Computed values

crystal; space group; method; remark; result
NaCuF4; No. 14; DFT-PBE; -; computed direct band gap 1.25 eV
CaTaF7; Imma; hybrid DFT (HSE06); -; "computed direct band gap 7.04 eV; mass per unit volume 2.88 g cm⁻³"
SrAs2O6; P-31m; hybrid DFT (HSE06); -; computed direct band gap 5.86 eV
KEr2CuSe4; No. 63; hybrid DFT (HSE06); 4f levels left out; computed direct band gap 2.00 eV
CuPSe; C2/c; r2SCANh; -; "computed direct band gap 1.21 eV; mass per unit volume 4.88 g cm⁻³"
KNaTaNbO6; R-3; hybrid DFT (HSE06); -; computed direct band gap 5.87 eV
PdSnF6; No. 225; hybrid DFT (HSE06); -; "computed direct band gap 3.72 eV; mass per unit volume 3.98 g cm⁻³"
BiAuO2; C2/c; hybrid DFT (HSE06); -; computed direct band gap 2.46 eV